DFT results

the gas-phase dissociative ionization e⁻ + ZnMeF → ZnMe⁺ + F + 2 e⁻
functional: CCSD(T)//ωB97X-D3(BJ)
remark: not checked against measurements
reaction threshold energy from thermochemistry at 0 K: 12.87 eV

Ti(NH)F4* + H* -> Ti(NH)F3* + HF* on N/Ti-terminated TiN (100)
functional: optB88-vdW//rev-vdW-DF2
remark: the same calculation in rev-vdW-DF2 missed its lab check; a reactant or product has no intact minimum
activation barrier from reactants adsorbed at infinite separation: 1.49 eV